Q: What does r²SCAN give for LaAlSn₂ in #123?
A: The La-5d N(EF) per eV per La atom is 0.37, the La-4f N(EF) per eV per La atom is 0.14, the Al-3p N(EF) per eV per Al atom is 0.23, the Sn-5s N(EF) per eV per Sn atom is 0.044 and the Sn-5p N(EF) per eV per Sn atom is 0.35.

Q: What does r²SCAN give for Mg₃Ni₂Al in #227?
A: The Ni-3d N(EF) per eV per Ni atom is 0.55 and the Al-3p N(EF) per eV per Al atom is 0.42.

Task: estimate the r²SCAN result for Ca₃In₂Sn in #65.
Answer: Ca-3d N(EF) per eV per Ca atom 0.16, In-5s N(EF) per eV per In atom 0.056, In-5p N(EF) per eV per In atom 0.28, Sn-5s N(EF) per eV per Sn atom 0.034 and Sn-5p N(EF) per eV per Sn atom 0.34

Task: estimate the r²SCAN result for Sc5In2Si2 in Cmce.
Answer: Sc-3d N(EF) per eV per Sc atom 1.12, In-5s N(EF) per eV per In atom 0.043, In-5p N(EF) per eV per In atom 0.59 and Si-3p N(EF) per eV per Si atom 0.12

Task: estimate the r²SCAN result for Zn₂Ga₃Al₆ in #166.
Answer: Zn-3d N(EF) per eV per Zn atom 0.014, Ga-4s N(EF) per eV per Ga atom 0.12, Ga-4p N(EF) per eV per Ga atom 0.22 and Al-3p N(EF) per eV per Al atom 0.24

Task: estimate the r²SCAN result for V3Ru in Fm-3m.
Answer: V-3d N(EF) per eV per V atom 0.48 and Ru-4d N(EF) per eV per Ru atom 0.26

Q: What does r²SCAN give for Pd₈In₂Se in #71?
A: The Pd-4d N(EF) per eV per Pd atom is 0.34, the In-5s N(EF) per eV per In atom is 0.081, the In-5p N(EF) per eV per In atom is 0.29 and the Se-4p N(EF) per eV per Se atom is 0.56.

Task: estimate the r²SCAN result for YMgRhSi₂ in #12.
Answer: Y-4d N(EF) per eV per Y atom 0.59, Rh-4d N(EF) per eV per Rh atom 0.60 and Si-3p N(EF) per eV per Si atom 0.32

Task: estimate the r²SCAN result for Sc₇Te in #63.
Answer: Sc-3d N(EF) per eV per Sc atom 0.95, Te-5s N(EF) per eV per Te atom 0.007 and Te-5p N(EF) per eV per Te atom 0.059

Q: What does r2SCAN+rVV10 give for Ba4BiP in P4/mmm?
A: The Ba-5d N(EF) per eV per Ba atom is 0.60, the Bi-6s N(EF) per eV per Bi atom is 0.019, the Bi-6p N(EF) per eV per Bi atom is 0.083 and the P-3p N(EF) per eV per P atom is 0.068.

Task: estimate the r²SCAN result for CaAgAu₂Zn₄ in #166.
Answer: Ca-3d N(EF) per eV per Ca atom 0.45, Ag-4d N(EF) per eV per Ag atom 0.030, Au-5d N(EF) per eV per Au atom 0.063 and Zn-3d N(EF) per eV per Zn atom 0.005

Task: estimate the r²SCAN result for TiMnAu₄ in #123.
Answer: Ti-3d N(EF) per eV per Ti atom 1.42, Mn-3d N(EF) per eV per Mn atom 0.13 and Au-5d N(EF) per eV per Au atom 0.062

Q: What does r²SCAN give for Mn₃Ga₄ in #12?
A: The Mn-3d N(EF) per eV per Mn atom is 0.54, the Ga-4s N(EF) per eV per Ga atom is 0.032 and the Ga-4p N(EF) per eV per Ga atom is 0.24.

Q: What does r²SCAN give for Sc₂AlSnC in #123?
A: The Sc-3d N(EF) per eV per Sc atom is 0.78, the Al-3p N(EF) per eV per Al atom is 0.28, the Sn-5s N(EF) per eV per Sn atom is 0.052, the Sn-5p N(EF) per eV per Sn atom is 0.15 and the C-2p N(EF) per eV per C atom is 0.14.

Q: What does r²SCAN give for Ca3Pt2 in R-3?
A: The Ca-3d N(EF) per eV per Ca atom is 0.28 and the Pt-5d N(EF) per eV per Pt atom is 0.10.

Q: What does r²SCAN give for BiTiS₂ in #13?
A: The Bi-6s N(EF) per eV per Bi atom is 0.029, the Bi-6p N(EF) per eV per Bi atom is 0.55, the Ti-3d N(EF) per eV per Ti atom is 1.31 and the S-3p N(EF) per eV per S atom is 0.11.

Task: estimate the r²SCAN result for Sr₂Ni₁₅Cu₂ in #166.
Answer: Sr-4d N(EF) per eV per Sr atom 0.18, Ni-3d N(EF) per eV per Ni atom 1.06 and Cu-3d N(EF) per eV per Cu atom 0.18

Task: estimate the r²SCAN result for Cr₄MnRh₁₅ in #123.
Answer: Cr-3d N(EF) per eV per Cr atom 0.92, Mn-3d N(EF) per eV per Mn atom 0.54 and Rh-4d N(EF) per eV per Rh atom 1.01

Task: estimate the r²SCAN result for Ca₂Y₂Rh₃ in #166.
Answer: Ca-3d N(EF) per eV per Ca atom 0.34, Y-4d N(EF) per eV per Y atom 0.42 and Rh-4d N(EF) per eV per Rh atom 0.24

Task: estimate the r²SCAN result for Ti₆VSb₂ in #189.
Answer: Ti-3d N(EF) per eV per Ti atom 0.95, V-3d N(EF) per eV per V atom 0.72, Sb-5s N(EF) per eV per Sb atom 0.006 and Sb-5p N(EF) per eV per Sb atom 0.099

Task: estimate the r²SCAN result for ScMg₂Zn₃ in #123.
Answer: Sc-3d N(EF) per eV per Sc atom 1.07 and Zn-3d N(EF) per eV per Zn atom 0.008

Task: estimate the r2SCAN+rVV10 result for CrNbTe₄ in #10.
Answer: Cr-3d N(EF) per eV per Cr atom 0.20, Nb-4d N(EF) per eV per Nb atom 0.66, Te-5s N(EF) per eV per Te atom 0.003 and Te-5p N(EF) per eV per Te atom 0.11

Q: What does r²SCAN give for CrCu₅Ga₂ in #123?
A: The Cr-3d N(EF) per eV per Cr atom is 0.56, the Cu-3d N(EF) per eV per Cu atom is 0.087, the Ga-4s N(EF) per eV per Ga atom is 0.050 and the Ga-4p N(EF) per eV per Ga atom is 0.36.

Task: estimate the r²SCAN result for LaPt₃Al₆ in #11.
Answer: La-5d N(EF) per eV per La atom 0.72, La-4f N(EF) per eV per La atom 0.083, Pt-5d N(EF) per eV per Pt atom 0.18 and Al-3p N(EF) per eV per Al atom 0.29

Q: What does r²SCAN give for Sc2TaAg in P4/mmm?
A: The Sc-3d N(EF) per eV per Sc atom is 1.05, the Ta-5d N(EF) per eV per Ta atom is 0.92 and the Ag-4d N(EF) per eV per Ag atom is 0.048.

Q: What does r2SCAN+rVV10 give for TlSnAsTe₃ in #11?
A: The Te-5s N(EF) per eV per Te atom is 0.004 and the Te-5p N(EF) per eV per Te atom is 0.14.

Task: estimate the r²SCAN result for SrZn2InAl in I4mm.
Answer: Sr-4d N(EF) per eV per Sr atom 0.44, Zn-3d N(EF) per eV per Zn atom 0.010, In-5s N(EF) per eV per In atom 0.039, In-5p N(EF) per eV per In atom 0.54 and Al-3p N(EF) per eV per Al atom 0.38

Q: What does r²SCAN give for Rh₉Ir₂Pt in #123?
A: The Rh-4d N(EF) per eV per Rh atom is 1.17, the Ir-5d N(EF) per eV per Ir atom is 1.09 and the Pt-5d N(EF) per eV per Pt atom is 0.79.

Q: What does r²SCAN give for Sc₃As in #82?
A: The Sc-3d N(EF) per eV per Sc atom is 0.93, the As-4s N(EF) per eV per As atom is 0.011 and the As-4p N(EF) per eV per As atom is 0.076.

Task: estimate the r²SCAN result for HfSbAs in #129.
Answer: Hf-5d N(EF) per eV per Hf atom 0.53, Sb-5s N(EF) per eV per Sb atom 0.020, Sb-5p N(EF) per eV per Sb atom 0.36, As-4s N(EF) per eV per As atom 0.064 and As-4p N(EF) per eV per As atom 0.24

Q: What does r²SCAN give for Ta3Sb in Pm-3n?
A: The Ta-5d N(EF) per eV per Ta atom is 0.37, the Sb-5s N(EF) per eV per Sb atom is 0.003 and the Sb-5p N(EF) per eV per Sb atom is 0.019.

Q: What does r²SCAN give for C49 HfGe₂?
A: The Hf-5d N(EF) per eV per Hf atom is 0.35, the Ge-4s N(EF) per eV per Ge atom is 0.054 and the Ge-4p N(EF) per eV per Ge atom is 0.14.